Computed values

Cs3LaI4Br2 in #84
functional: r²SCAN
r2SCAN-calculated ε_inf: 3.21

Ba(OH)Cl in P63mc
functional: r²SCAN
magnetization M: 0.00 μB/atom

InGa2AsP2 in #44
functional: r²SCAN+rVV10
cell volume per atom: 22.6 Å^3/atom

Li3Pt2Bi2 in #122
functional: r²SCAN
cell volume per atom: 18.6 Å^3/atom